Calculated properties

At the r2SCAN level, Al4IrLaSi2 (P4/mmm, tetragonal) shows an unscreened free-electron (Drude) plasma energy of 3.55 eV, a minimum Drude plasma frequency over polarization directions of 3.04 eV, a position of the lowest plasmon resonance of 15.87 eV, a solar absorptance at zero transmittance of 45 %, a daylight transmittance of a 10 nm film of 21 % and a width of the hyperbolic region of 0.00 eV.

At the r2SCAN level, AlFeS7Y3 (P6_3, hexagonal) shows a magnetic moment of 0.00 μ_B/atom.

According to r2SCAN+U, BaCoMnO5Y (Cm, monoclinic) has a modulus of rigidity of 69.8 GPa, a Young's modulus (Y) of 180 GPa, a Poisson's ratio of 0.29, a crystal density of 6.05 g/cm^3, a K of 134 GPa and a universal anisotropy factor A_U of 0.88.

At the r2SCAN level, F8Hg3Pb (Pm-3m, cubic) shows a mean atomic volume of 14.9 Å³ per atom.